First-principles data

amorphous TiO2, reaction Ti-O + H2O → Ti-OH + H-O of one molecule with one Ti-O bond, at one 1.92 Å bond picked for a low transition state, with the attacked Ti bonded to 5 O, and the leaving O to 3 Ti at angles of 105° and 114° to the bond, in the product | r2SCAN+rVV10 (remark: a learned potential made the glass; other bonds change too; the attacked bond doesn't fully break) | distance from the attacked Ti to the leaving O 2.08 Å | distance from the attacked Ti to the molecule's O 2.10 Å | distance from the molecule's O to the transferred H 2.17 Å | distance from the leaving O to the transferred H 1.00 Å